First-principles data

With PET-MAD-S 1.6 (machine-learned potential), we obtain for monoclinic Rb2LuSbTe4 (P2/m) a bulk modulus of 28 GPa.
Calculations on Pb3Si4 (R-3m) with PET-MAD-S 1.6 (machine-learned potential) yield a shear modulus (Hill average) of 26.23 GPa, a Young's modulus (Hill average) of 67.77 GPa, an elastic constant C11 of 92.75 GPa, an elastic constant C12 of 37.30 GPa, an elastic constant C13 of 32.30 GPa and an elastic constant C33 of 98.27 GPa.